Crystal & Symmetry & Case & Method & Remark & Result \\
\hline
N-doped V Σ5(310) grain boundary & - & - & DFT (PBE) & - & grain-boundary energy γGB 0.834 J m-2; mean solute segregation energy -0.574 eV per solute; solute embrittlement potency (EP) -0.220 eV per solute; segregation energy of the least strongly bound solute atom -0.574 eV \\
tetragonal YBi(PO4)2 & I-4m2, tetragonal & - & an optimally tuned hybrid (PBE-based, with a spin-orbit correction) & - & calculated Eg^dir − Eg (optimally tuned hybrid) 0.08 eV \\
TiV2Ru5Ge2 & R-3m & - & DFT (r2SCAN) & - & ferromagnetic stabilization energy relative to the lowest competing magnetic order -27 meV per magnetic atom \\
ZnO doped to 10^15 cm⁻³ with lithium and grown at 1000 °C in 10^0 bar of hydrogen with the anion chemical potential a fraction 0.8 of the way from the anion-poor to the anion-rich limit & - & - & VASP (PBEsol) & hydrogen from H2 or its compound with the anion, whichever gives it the lower chemical potential & acceptor ionisation energy 0.234 eV \\
orthorhombic ScPt3B & Cmm2, orthorhombic & (001) slab & RPBE & - & Ead of H using RPBE -0.19 eV; ΔE_ads(CH3) at the RPBE level 0.91 eV; difference in adsorption energy (H minus CH3) calculated with the RPBE functional -1.10 eV \\
orthorhombic Tl2PdCl3F & Amm2, orthorhombic & (120) slab & HSE06, with the vacuum from r2SCAN+rVV10 & - & HSE06 ionisation potential (IP) 6.35 eV; EA (HSE06) 4.32 eV \\
SrMnF6 & R-3m & - & DFT (r2SCAN) & - & mean atomic volume 12.4 Å³/atom \\
Al3Ga33N36:Ba & - & - & HSE06 level and multiphonon plus radiative capture, with detailed balance & - & DLTS signal peak temperature Tp 679 K \\
Sc3Si5/Si junction with Ca-first stacking and 1/3 of plane 2 occupied by In at a doping level of 3 × 10²⁰/cm³ & - & - & our DFT code (LDA) & - & energy barrier for electrons 0.426 eV; ideal work of separation 2.51 J m-2; EF depth into the slab bands 0.00 eV; log10 of the p-type contact resistance-area product -9.12 Ω cm² \\
cubic lithium chloride & Fm-3m, cubic & - & HSE06+D3 & - & net magnetization 0.00 μB/atom \\
crystal of AlSb grown at anion share 0.75 and a temperature of 700 °C, with zinc doping of 10^20.62 per cm³ & - & - & HSE (33% exact exchange) defect energies in mass action & in holes, at the solubility limit & log10 doping limit (cm⁻³) 20.00 \\
rhombohedral lanthanum lutetium oxide & R3c, rhombohedral & - & DFT (r2SCAN) & - & density ρ 8.01 g/cm³; formation energy with respect to competing phases 22 meV atom⁻¹; cohesive energy 7.12 eV atom⁻¹ \\
spinel cadmium indate & - & - & r2SCAN+rVV10 & - & net magnetization 0.00 μB/atom \\
rhombohedral uranium arsenide & R-3m, rhombohedral & - & DFT (r2SCAN) & the magnetic order is undecided & net magnetization 1.41 μB/atom \\
orthorhombic MgNiGa2 & Cmcm, orthorhombic & (010) slab, spin-restricted & DFT (r2SCAN) & - & work function φ 3.37 eV \\
C15 LaRu2 & Fd-3m, cubic & - & DFT (r2SCAN) & - & density ρ 10.02 g/cm³; formation energy with respect to competing phases 62 meV atom⁻¹; cohesive energy 5.60 eV atom⁻¹; DOS(EF) 1.03 per eV per atom \\